{"compound": "amorphous Ga-Zn oxide (Ga:Zn = 5:1)", "system": "Ga atom (bonded to 5 O at 1.83 to 2.05 Å) (the higher in coupling of 2 such), defect-free, quenched sample 8", "method": "LAK on r²SCAN geometries", "remark": "such values missed their lab check; a learned potential made the glass", "quadrupole coupling C_Q of ⁷¹Ga [MHz]": -15.8}
{"compound": "Ta(CH₃)₃(NH₃)Cl₂(ads) → Ta(CH₃)₃(NH₂)Cl₂(ads) + H(ads) on ε-TaN(10-11) (N termination)", "method": "rev-vdW-DF2", "remark": "this method puts whole depositions too far uphill; a bond is so stretched that an adsorbate may be little more than its pieces; a pose with a barely broken bond is lower", "reaction energy (each species adsorbed separately) [eV]": -0.49}
{"compound": "otherwise H-terminated Ge(001)-(2×1)", "system": "reaction SiH2CH3* + H* → SiH2* + CH4(g) (elimination from an adsorbed fragment; the group's CH3 leaves with the other site's H) at the two atoms of one dimer (Ge-SiH2CH3 and Ge-H), lateral cell area of 2.56 nm²", "method": "ωB97M-V//r²SCAN+rVV10", "remark": "not checked against measurements; the path's product lies well above the lowest", "reverse barrier (from the adsorbed products) [eV]": 1.14}
{"compound": "amorphous ternary oxide containing indium and zinc in a mole ratio of 1 to 2", "system": "In atom (bonded to 5 O; 2.93 Å from the defect) at an O vacancy (charge 0; the missing O was bonded to 1 In and 3 Zn; nearest metals Zn at 1.5 Å, Zn at 1.7 Å, Zn at 1.8 Å, In at 2.8 Å and In at 2.9 Å)", "method": "r2SCAN", "remark": "not checked against measurements; a learned potential made the glass; with the core hole its sign may differ", "initial-state In 1s binding-energy shift (relative to its element's mean in the defect-free film) [eV]": 0.22, "initial-state In 1s binding-energy shift (relative to the same atom without the defect) [eV]": -0.05}
{"compound": "deposition of solid Pt from gaseous Pt(CH₂CHCH₂)₂ and (CH₃)₂NNH₂ by Pt(CH₂CHCH₂)₂ + 6 (CH₃)₂NNH₂ → Pt + 6 CH₃NCH₂ + 6 HCN + 11 H₂, with all other species gaseous", "method": "rev-vdW-DF2", "remark": "this method missed its lab check, putting depositions too far uphill", "electronic reaction energy [eV]": 9.96, "reaction free energy with each gas at 1 bar (200 °C) [eV]": -4.01, "reaction free energy with each gas at 1 bar (300 °C) [eV]": -6.29, "reaction free energy with each gas at 1 bar (400 °C) [eV]": -8.60}
{"compound": "HNMe2 adsorbed on Si(111), with one F on each top Si atom", "system": "non-dissociative adsorption, θ = 0.87 nm⁻²", "method": "ωB97M-V//r²SCAN+rVV10", "remark": "not checked against measurements; an idealized termination", "adsorption energy (negative if bound) [eV]": -0.68}
{"compound": "chd adsorbed on Ru(0001) precovered with 1.3 dmbd per nm²", "system": "1.59 nm² cell, chd: 1,3-cyclohexadiene, dmbd: 2,3-dimethylbutadiene", "method": "rev-vdW-DF2", "net Bader charge on the adsorbate [e]": -0.40, "work function change on adsorption [eV]": -0.43, "highest harmonic wavenumber of the adsorbate [cm-1]": 3030}
{"compound": "O vacancy with added H near the interface of SiO2 on the polar faces of 4H-SiC (model 3)", "system": "depth 0.8 Å in a-SiO₂ from interface 1, on Si-face 4H-SiC (0001)", "method": "HISS", "remark": "one site in one model; the carrier is trapped on other atoms nearby; its depth differs with its charge; not checked against measurements", "binding energy (positive if bound) relative to a free H atom (charge -1 before and after) [eV]": 2.03}
{"compound": "α-Al₂O₃", "system": "N_O–Cuᵢ, charge +3, spin 3/2, about C1 symmetry, nucleus: O with 4 Al at 1.90 to 2.12 Å and 1 Cu at 1.91 Å, 2.73 Å from the atom with the most spin", "method": "HSE06", "net p spin on the atom (in its PAW sphere) [electrons]": 0.151}
{"compound": "an antiparallel bilayer of MgBr2 on GaSe sliding from AbbA BaC to AbbA CbA stacking", "system": "sites lettered from the bottom, anions in capitals, strained to a common lattice", "method": "optB86b-vdW", "remark": "not checked against measurements; sensitive to the choice of valence shells", "interlayer binding energy (in AbbA CbA stacking) [meV/Å²]": 17.01, "sliding barrier (out of AbbA CbA stacking) [meV per unit cell]": 13.03, "sliding barrier per area (out of AbbA CbA stacking) [meV/Å²]": 1.047, "sliding barrier (out of AbbA BaC stacking) [meV per unit cell]": 11.13, "peak interlayer shear stress (out of AbbA CbA stacking) [MPa]": 237}
{"compound": "HfZrO₄", "space_group": "No. 7", "system": "Sc_Hf–Sc_Hf, ferroelectric orthorhombic phase with alternating (001) planes of Hf and Zr, q = -1, S = 1/2, near-C1 symmetry", "method": "DD-PBE0 on HSE06 geometries", "remark": "this charge is never the stable one", "net spin on all the Hf atoms [electrons]": 0.00, "net spin on all the O atoms [electrons]": 1.04, "net spin on all the Sc atoms [electrons]": -0.02, "net spin on all the Zr atoms [electrons]": -0.02}
{"compound": "amorphous In-Zn oxide (In:Zn = 2:1)", "system": "In atom (neighbours O at 2.08, 2.12, 2.12, 2.14, 2.21 and 2.54 Å; nearest metal Zn at 3.20 Å; 4.69 Å from the defect) at an O vacancy holding one H (charge 0; as H on metal; the missing O was bonded to 2 In and 1 Zn; nearest metals In at 2.1 Å, In at 2.2 Å, Zn at 2.8 Å, In at 3.5 Å and Zn at 3.7 Å)", "method": "HSE06 on r²SCAN geometries", "remark": "a learned potential made the glass; it may ionize in a larger cell; this form is never the stable one in HSE06", "net s spin on the atom (in its PAW sphere) [electrons]": 0.002, "net p spin on the atom (in its PAW sphere) [electrons]": 0.001, "net d spin on the atom (in its PAW sphere) [electrons]": 0.000}
{"compound": "Ir", "space_group": "No. 225", "system": "(111) cleavage through a layer of interstitial N, N coverage 3.91 atoms nm⁻² or 1 per 4 primitive 1×1 cells, no net cell charge, cleavage through a 2.22 Å interlayer gap, N on the relaxed free surface after separation", "method": "r2SCAN", "Bader charge of N [e]": -0.75, "shortest N-Ir distance [Å]": 1.957, "height of N above the outermost host atom [Å]": 1.12}
{"compound": "VN", "space_group": "No. 187", "system": "Os diffusion via vacancies, on the V sublattice, in a pair with one V vacancy", "method": "PBEsol on r²SCAN geometries", "remark": "the same calculation in r2SCAN missed its lab check", "activation energy of diffusion at a fixed vacancy concentration [eV]": 2.54}
{"compound": "CuBr(110)", "system": "reaction Cu* + Br* + pyridine(g) → Cu vacancy + CuBr(py)(g) (py = pyridine) at a top Cu atom (originally bonded to 3 Br), A = 1.78 nm² per surface cell", "method": "HSE06-D3(BJ)//r²SCAN+rVV10", "remark": "not checked against measurements; the whole slab distorted, so it may not be the real surface", "overall reaction energy per atom removed [eV]": 1.23}
{"compound": "layered hexagonal (held flat) ZnO with Cd on 8.33% of the cation sites", "system": "clamped to the wurtzite phase's (0001) plane at +1% biaxial strain, one quasi-random Zn44Cd4O48 cell", "method": "PBEsol", "remark": "not checked against measurements", "energy relative to the wurtzite film [meV per formula unit]": 194.3}
{"compound": "H interstitial close to the Ge(001)/Al₂O₃ interface", "system": "0.2 Å into the Ge from interface 1, the upper (001) face of Ge against Al2O3, bonded to 1 O at charge +1, bonded to 1 Ge at charge -1", "method": "r2SCAN", "remark": "one site in one model; one charge is only metastable; not converged with the cell's size; its depth differs with its charge; the same calculation in HSE06 missed its lab check", "transition level above valence band of Ge (+1/0) [eV]": 1.36}
{"compound": "NbN", "space_group": "No. 187", "system": "Li_Nb defect, chemical potentials bounded by the elemental phases or spontaneous vacancy formation, competing compounds not considered", "method": "optB86b-vdW on r²SCAN geometries", "remark": "not checked against measurements", "solution energy (Nb-rich, Li from bulk Li) [eV]": 2.27, "solution energy (N-rich, Li from bulk Li) [eV]": -0.40}
{"compound": "K-doped monoclinic Hf₀.₅Zr₀.₅O₂ (P21/c) with K on 6.25% of cation sites and charge-compensating vacancies on 4.69% of O sites", "system": "cell and ions relaxed to zero stress, single Hf₁₅Zr₁₅K₂O₆₁ SQS cell", "method": "r2SCAN", "remark": "not checked against measurements", "shortest edge of the pseudocubic cell [Å]": 5.131, "middle edge of the pseudocubic cell [Å]": 5.226, "longest edge of the pseudocubic cell [Å]": 5.334}
{"compound": "Ti₂AlC", "space_group": "No. 194", "system": "Bi diffusion via vacancies, substitutional on the Al site, paired with V_Al", "method": "r2SCAN", "remark": "not checked against measurements; activation energies built on it missed their lab check", "migration barrier (within the (001) plane) [eV]": 0.91, "top of the highest hop in which the guest moves (above the lowest guest-vacancy pair) [eV]": 0.74}
{"compound": "Al₃Sc", "space_group": "No. 221", "system": "Bᵢ–V_Sc", "method": "r2SCAN", "relaxation volume (216-site supercell) [Å³]": -0.2, "distance from the defect atom to the nearest Al atom [Å]": 2.09, "distance from the B defect atom to the center of the vacant site [Å]": 1.66, "Bader charge of the B defect atom [e]": -3.17}
{"compound": "wurtzite AlN", "system": "Hf_Al–Hᵢ, charge -1, spin 1/2, about C1 symmetry, nucleus: Al with 4 N at 1.88 to 1.95 Å, 3.01 Å from the atom with the most spin", "method": "HSE06", "quadrupole coupling eQVzz/h of ²⁷Al [MHz]": -2.64, "field-gradient asymmetry η": 0.25, "net spin on the atom (in its Voronoi cell) [electrons]": 0.140, "net s spin on the atom (in its PAW sphere) [electrons]": 0.001, "net p spin on the atom (in its PAW sphere) [electrons]": 0.017, "net d spin on the atom (in its PAW sphere) [electrons]": 0.016}
{"compound": "amorphous In-Ga-Zn oxide (In:Ga:Zn = 4:1:1)", "system": "Ga atom (bonded to 4 O; 3.86 Å from the defect) at an O vacancy (charge +2; the missing O was bonded to 2 In, 1 Ga and 1 Zn; nearest metals Zn at 2.2 Å, Ga at 2.3 Å, In at 2.5 Å, In at 2.5 Å and Ga at 3.2 Å)", "method": "r2SCAN", "remark": "such values missed their lab check; a learned potential made the glass; includes a lasting rearrangement of the glass", "quadrupole coupling C_Q of ⁷¹Ga [MHz]": 10.5, "field-gradient asymmetry η": 0.81}
{"compound": "β-Si₃N₄ (0001) with surface densities of 6.0 nm⁻² for NH₂ and 6.0 nm⁻² for NH", "system": "C atom (in C9H24N3Zr; bonded to 3 H and C; one of 3 alike) of the adsorbed product of the step N-H* + Zr(NEtMe)4 → N-Zr(NEtMe)3* + HNEtMe, surface coverage 0.67 nm⁻²", "method": "PBEsol ΔSCF on r²SCAN+rVV10 geometries", "remark": "not checked against measurements; the product may have lower forms", "core-level C 1s binding-energy shift (relative to C bonded to 3 H and C in gaseous Zr(NEtMe)4) [eV]": -1.22}
{"compound": "the gas-phase silylation MoCl4 + Si2Cl6 → Mo(SiCl3)Cl3 + SiCl4", "method": "ωB97X-D3(BJ)", "Mo-Si distance (new bond in the first product) [Å]": 2.43, "Mo-Si Mayer bond order (new bond in the first product)": 1.02, "Hirshfeld charge on the Mo in the first product [e]": 0.49, "Si-Cl distance (new bond in the second product) [Å]": 2.02, "Si-Cl Mayer bond order (new bond in the second product)": 1.25, "Hirshfeld charge on the Si in the second product [e]": 0.34}
{"compound": "wurtzite AlN with Ca on 8.33% of the cation sites and Zr on 8.33% of the cation sites", "system": "(0001) film at +3% biaxial strain, one quasi-random Al40Ca4Zr4N48 cell, lowest unconstrained path found for polarization reversal in 48 formula units", "method": "HSE06 on r²SCAN+rVV10 geometries", "remark": "not checked against measurements", "switching barrier [meV per formula unit]": 56.5}
{"compound": "a-SiO₂ surface with OH coverage of 4.1 nm⁻²", "system": "etch step (*O)2SiF2 + HCl(g) + NH3(g) → (*O)SiClF2 + *OH + NH3(g) (HCl breaking the Si-O back bond, with NH3 as the proton's relay; once the site has reacted with 1 HF), fourfold-coordinated Si, initially 1.57/1.58 Å from its F neighbors and 1.60/1.61 Å from its O neighbors, 1.61 Å bond dissociates, 1.45 nm² simulation cell", "method": "HSE06-D3(BJ)//r²SCAN+rVV10 with a ωB97M-V cluster correction", "remark": "not checked against measurements; one patch of a glass that a learned potential made; one site of one small amorphous model; the product is barely a minimum; the surface is metastable, as it has a lower form", "reaction energy (from the separated reactants to the adsorbed products, before desorption) [eV]": -0.60, "desorption energy of the gaseous product [eV]": 0.54}
{"compound": "Ga₂O₃ (amorphous)", "system": "O atom (bonded to 3 Ga; 2.64 Å from the defect) at an O vacancy holding two H (charge +2; as one H on metal and a hydroxyl; the missing O was bonded to 3 Ga; nearest metals Ga at 1.7 Å, Ga at 2.1 Å, Ga at 2.9 Å, Ga at 3.3 Å and Ga at 3.4 Å)", "method": "r2SCAN", "remark": "such values missed their lab check; a learned potential made the glass", "quadrupole coupling C_Q of ¹⁷O [MHz]": 5.44, "field-gradient asymmetry η": 0.24}
{"compound": "an O vacancy with added S near the interface of amorphous HfO2 on amorphous In2O3", "system": "2.4 Å into the amorphous In2O3 from interface 1", "method": "TASK", "remark": "one site in one model; shallow levels aren't counted; the passivant doesn't stay bonded at the defect; a nearby site is lower; a lower state of another sort isn't counted; includes a wider rearrangement of the stack; a more oxidized form may be more stable; its depth differs with its charge", "stable charge with the Fermi level at the VBM of amorphous In2O3 [e]": 6, "stable charge with the Fermi level at the CBM of amorphous In2O3 [e]": 0.00}
{"compound": "monoclinic ZrO₂ (P21/c)", "system": "epitaxial constraint: polar phase (101), biaxial strain +2%, orientation chosen by lowest energy for this phase", "method": "HSE06 on r²SCAN+rVV10 geometries", "remark": "not checked against measurements", "highest filled level relative to the polar Pca21 film's (aligned at the anions) [eV]": -0.21, "lowest empty level relative to the polar Pca21 film's (aligned at the anions) [eV]": -0.07}
{"compound": "surface reaction CH₃CH(CH₃)NCH_ads → CH₃C(CH₃)NCH_ads + H_ads on NiSi(010) terminated by both Ni and Si atoms (axis convention b < a < c)", "method": "harmonic transition-state theory on optB88-vdW//rev-vdW-DF2", "remark": "the same calculation in rev-vdW-DF2 missed its lab check on barriers", "log10 of the forward rate constant in s⁻¹ (200 °C)": 7.5, "log10 of the forward rate constant in s⁻¹ (300 °C)": 8.3, "log10 of the forward rate constant in s⁻¹ (400 °C)": 8.9, "log10 of the backward rate constant in s⁻¹ (300 °C, per site at unit coverages)": 9.3}
{"compound": "polar o-Hf₀.₂₅Zr₀.₇₅O₂ with 6.25% of the cations replaced by Ga and 1.56% of the O sites left vacant as compensation", "system": "zero external stress, single Zr₂₃Hf₇Ga₂O₆₃ SQS cell, concerted ferroelectric switching by O migration across the cation layers via Pbcm", "method": "LDA", "remark": "not checked against measurements", "switching barrier [meV per formula unit]": 127.9, "energy of the reversed state relative to the start, with the dopants left in place [meV per formula unit]": 7.8, "spontaneous polarization (half the charge switched along c) [μC/cm²]": 71.2}